Computed values

amorphous HfO2 with a surface OH density of 6.7 nm⁻², surface Hf atom (bonded to 7 O; 2.5 Å below the adsorbate-free surface's top heavy atom) beside reacted HCl (split into Cl (on Hf) and H (on O)), coverage 0.84 per nm²
functional: r2SCAN ΔSCF on r2SCAN+rVV10 geometries
remark: its lab check passed, but had no case like this; one small patch, and a learned potential made the glass; its calibration, in a metal, may not carry over; other products may be lower; less sure for a transition metal in a compound
core-level Hf 4f7/2 binding energy (from the vacuum level of the adsorbate-free surface, calibrated to one measured line): 21.14 eV